Simulation summary

BaAlSi in P-6m2 | PBEsol | density of states within about 0.4 eV of the Fermi energy: 0.542 states/eV per atom
rock-salt TiN in Fm-3m, S substituting for N, 1 in 16 | PBEsol | density of states within about 0.4 eV of the Fermi energy: 0.402 states/eV per atom
hexagonal diamond Sn | LDA | density of states within about 0.4 eV of the Fermi energy: 0.086 states/eV per atom
CsO<sub>2</sub> in No. 139, neutral v<sub>O</sub> center, (001)-oriented, in-plane biaxial strain of -2%, supercell size 24 atoms | LDA | density of states within about 0.4 eV of the Fermi energy: 1.664 states/eV per atom
Ti<sub>2</sub>NbTa<sub>2</sub>C<sub>5</sub> in No. 8, neutral Nb<sub>Ti</sub> center (site 1 of 2), 30-atom supercell | r²SCAN | density of states within about 0.4 eV of the Fermi energy: 0.299 states/eV per atom
C49 TiSi2 in Cmcm, W substituting for Ti, 1 in 10 | r²SCAN | density of states within about 0.4 eV of the Fermi energy: 0.309 states/eV per atom
tetragonal WSi<sub>2</sub>, Ta<sub>W</sub> center, (001)-oriented, in-plane biaxial strain of -3.6%, 1 of 9 sites doped | PBE | density of states within about 0.4 eV of the Fermi energy: 0.184 states/eV per atom
Mo<sub>3</sub>CrN<sub>4</sub> in No. 164, vanadium incorporated on the Cr sublattice, 1 out of 4 | r²SCAN (remark: doubtful) | density of states within about 0.4 eV of the Fermi energy: 0.441 states/eV per atom
RuCoAl<sub>4</sub> in No. 166, Ge<sub>Al</sub> center (4-fold site), x_Ge = 25% | RPBE | density of states within about 0.4 eV of the Fermi energy: 0.522 states/eV per atom
WSn<sub>3</sub>S<sub>8</sub> in No. 166, In<sub>Sn</sub> center, x_In = 16.7% | PBE | density of states within about 0.4 eV of the Fermi energy: 0.271 states/eV per atom
PtSSe, As<sub>S</sub> center in a sheet, x_As = 25% | PBEsol | density of states within about 0.4 eV of the Fermi energy: 0.448 states/eV per atom
MoP in No. 156 | rev-vdW-DF2 | density of states within about 0.4 eV of the Fermi energy: 0.380 states/eV per atom
NbWGeSi<sub>3</sub> in No. 6, neutral v<sub>Nb</sub> center (next to 2 Ge and 8 Si), 24-atom supercell | PBEsol | density of states within about 0.4 eV of the Fermi energy: 0.329 states/eV per atom
GeSi3C3Sn in P3m1, N substituting for C (next to 3 Si and 1 Sn), 8.33% N | r2SCAN+D3(BJ) | density of states within about 0.4 eV of the Fermi energy: 0.142 states/eV per atom
Sn4As3P in Pm-3m | vdW-DF-cx | density of states within about 0.4 eV of the Fermi energy: 0.368 states/eV per atom
Ga2PSb in P3m1, Te substituting for Sb, 1 in 9 | PBE (remark: doubtful) | density of states within about 0.4 eV of the Fermi energy: 0.123 states/eV per atom